{"formula": "hydroxylated α-cristobalite SiO2(101) (single silanols, 4.9 OH/nm²)", "case": "band of the rock of CH3 bonded to Si (mixed with the antisymmetric Si-C stretch of CH3 bonded to Si; motion of the slab's own bonds; the 3rd highest in wavenumber of 3 such; 2 modes per cell) at the reacting site before the step O-SiMe3* + SiH2(NEt2)2 → O-SiH2(NEt2)* + SiMe3(NEt2) (earlier: SiMe3(NMe2) binds at O-H and loses NMe2 as HNMe2), in-plane cell area of 1.6 nm²", "xc": "DFT-PBEsol", "remark": "not checked against measurements; less sure, as it couples to atoms that were held; rough, from few k-points", "infrared intensity (per cell, summed over both in-plane directions) [km/mol]": 6.3}